Computed values

Formula & Case & Theory & Remark & Result \\
\hline
rutile TiO2 with 1 In for Ti and 1 V for Ti in 8 formula units & lowest arrangement found, stress-free, space group P1, the ideal rutile cell's axes a ≤ b & r2SCAN+rVV10 & this method missed its lab check; the cell is polar, so this may be a frozen ferroelectric's response; undoped rutile TiO2 comes out much too soft & soft-mode frequency along a 91 cm-1; soft-mode frequency along b 136 cm-1; soft-mode frequency along c 126 cm-1; soft-mode share of the ionic permittivity along a 0.12; soft-mode share of the ionic permittivity along b 0.17; soft-mode share of the ionic permittivity along c 0.11 \\
reaction SiC* → C* + Si* on Co/Si-terminated CoSi(100) & - & harmonic transition-state theory on rev-vdW-DF2 & this method missed its lab check on barriers & log10 of the forward rate constant in s⁻¹ (200 °C) 2.6; log10 of the forward rate constant in s⁻¹ (300 °C) 4.4; log10 of the forward rate constant in s⁻¹ (400 °C) 5.6 \\